{"compound": "Co3Ir", "space_group": "Pmm2", "method": "r2SCAN meta-GGA", "sizes of spin moments (with spin-orbit coupling, Ir) [μB]": 0.58, "net spin moment (with spin-orbit coupling) [μB per formula unit]": 6.02}